Calculated properties

| formula | system | theory | remark | result |
|---|---|---|---|---|
| clean Si(001)-(2×1) surface | band of the Si-P stretch of PH2 bonded to Si (mixed with the skeletal bend at Si bonded to C, P and two Si; skeletal bend at CH bonded to three Si; one mode per cell) at the reacting site after the step PH3(g) → PH2* + H* (at the two atoms of one dimer (bare Si and bare C)), 2.4 nm² cell | r2SCAN+rVV10 | the product may have lower forms; less sure, as it couples to atoms that were held | harmonic vibrational wavenumber ν̃ 490 1/cm |
| α-cristobalite SiO2(101) with 4.9 single silanols per nm² | band of the Mo-Cl stretch of Cl bonded to Mo (one mode per cell) at the reacting site after the step O-MoCl4* + H2O + H2O → O-MoCl3(OH)* + HCl + H2O (earlier: MoCl5 binds at O-H and loses Cl as HCl), 1.6 nm² cell | r2SCAN+rVV10 | such values missed their lab check in r2SCAN+rVV10; the product may have lower forms; less sure, as it couples to atoms that were held | harmonic vibrational wavenumber ν̃ 415 1/cm; harmonic wavenumber after deuteration (H → D) 416 1/cm |